DFT results

Task: estimate the r²SCAN+rVV10 result for a nickel dopant on a copper site (Ni_{Cu}) in CuPt₆Hf (P4/mmm, #123) (1 in every 4 substituted).
Answer: density of states within about 0.4 eV of the Fermi level 0.733 states/eV per atom, spin polarisation near the Fermi level -1.31 % and largest spin moment on one atom 1.194 μB